Task: estimate the r²SCAN+rVV10 result for WC-type ZrSe (P-6m2).
Answer: shear modulus μ 80 GPa and tensile modulus 199 GPa

Q: What does r2SCAN give for In3AlSb4 (P-43m)?
A: The lattice thermal conductivity along the a axis at 300 K from the Boltzmann transport equation with r2SCAN is 12.79 W/m·K, the κ_L along b at 300 K (r2SCAN, phonon BTE) is 12.79 W/m·K, the c-axis κ_lat at 300 K from first-principles Boltzmann transport (r²SCAN) is 12.79 W/m·K, the MFP below which phonons contribute 50% of κ_lat at 300 K (r²SCAN, BTE) is 271.9 nm, the isotropic average of the lattice thermal conductivity tensor at 300 K without isotopic disorder (phonon Boltzmann equation, r2SCAN meta-GGA) is 12.86 W/m·K and the τ_4ph⁻¹/τ_tot⁻¹ for heat-carrying modes (r2SCAN-BTE, T = 300 K) is 18.5 %.

Q: What does r2SCAN give for Ba2MnZn2As2O2 (I4/mmm)?
A: The heat of formation is -1.56 eV per atom.

Q: What does r2SCAN give for Mg2Cu3Si (P63/mmc)?
A: The D_calc is 5.31 g/cc, the decomposition energy ΔE_d (compound minus competing phases) is -75 meV/atom, the cohesive energy per atom is 3.54 eV per atom and the DOS at the Fermi level is 0.20 per eV per atom.

Task: estimate the r2SCAN result for monoclinic Zr2Sc2O7 (C2/m).
Answer: magnetic moment per atom 0.00 μB per atom

Q: What does revTPSS give for rhombohedral ordered Hf0.25Zr0.75N (R-3m)?
A: The average volume per atom is 11.9 A^3/atom.

Q: What does ensemble Monte Carlo (on r²SCAN's valleys corrected by HSE06, with an input set by hand) give for trigonal InSiO3 (P-31m) (bands: hse06, direction: fastest, kelvin: 300, field: 100, length: 50, height: 1.7) (remark: with an input chosen by hand)?
A: The electron v_d,max is 2.52 10⁷ cm/s, the applied field needed to bring electrons to 90% of their highest drift velocity is 370 kV/cm, the field E_peak of maximum electron drift velocity is 580 kV/cm, the drop in electron drift velocity from its peak to its value at twice the peak field is 27 %, the drift velocity of electrons in an electric field of 100 kV/cm is 1.29 10⁷ cm/s and the average electron energy at 100 kV/cm is 0.061 eV.

Q: What does r2SCAN give for monoclinic Al2TeS2 (Cc) (temperature: 300)?
A: The c-axis κ_lat at 300 K from first-principles Boltzmann transport (r²SCAN) is 4.99 W/m·K.

Q: What does AMSET without the carriers' screening of phonons (r²SCAN's bands fitted to HSE06's, with spin-orbit coupling) give for Bi3ScS6 (P21/m) (temperature: 900, bands: hse06, carriers: holes, doping: 19)?
A: The AMSET-predicted Seebeck coefficient α at n_h = 10¹⁹ cm⁻³ and T = 900 K is 535 μV K⁻¹, the p-type PF_max (AMSET, 900 K) is 4.2 μW/(cm K²), the p-type PF_max (AMSET, best axis, 900 K) is 7.3 μW/(cm K²), the best-to-worst-axis S²σ ratio at 900 K from AMSET, at the hole concentration that maximises the best-axis S²σ is 8.8 and the maximum p-type thermoelectric figure of merit at 900 K (assumed κ_L) is 0.33.

Task: estimate the r2SCAN result for triclinic Na4GeO4 (P-1).
Answer: magnetic moment per atom 0.00 μB per atom

Q: What does r2SCAN give for hexagonal LiBH4 (P63mc)?
A: The D_calc is 0.66 g/cc, the decomposition energy ΔE_d (compound minus competing phases) is 35 meV/atom and the cohesive energy per atom is 3.19 eV per atom.
Experimentally, LiBH4 (orthorhombic, Pnma) has a density of 0.66 g/cm³.

Q: What does Meep, on r²SCAN give for hexagonal MoNbSe4 (P-6m2)?
A: The ER of the wire-grid polarizer (WGP) at 365 nm is 24.0 dB and the TM transmittance of the wire-grid polarizer at 365 nm is 68 %.